Computed values

A Ga atom (with a share of the trapped electrons; neighbours O at 1.83, 1.90 and 1.99 Å; nearest metal In at 2.57 Å; 2.92 Å from the defect) at interstitial H (charge -1; as a hydroxyl; nearest metals Zn at 2.4 Å, Zn at 2.5 Å, Zn at 2.8 Å, In at 2.9 Å and Ga at 2.9 Å) in amorphous phase of In-Ga-Zn-O with 1:3:2 cation stoichiometry was studied in r2SCAN (remark: a learned potential made the glass; metals trap two of the electrons, and in HSE06 such forms are almost never as stable as charge +1), where its gain of s electrons in the atom's sphere (relative to the same atom without the defect) equals 0.05.
Within r2SCAN+rVV10, wurtzite ZnO containing 50 at.% magnesium relative to total cations ((0001)-oriented film at +1% biaxial strain, single Zn₂₄Mg₂₄O₄₈ special quasirandom structure) is found to have a volume per cation site of 23.61 Å³, a c/a ratio of 1.546, a mean internal parameter u of 0.3914 and a mean in-plane stress (positive if tensile) of 1.9 GPa.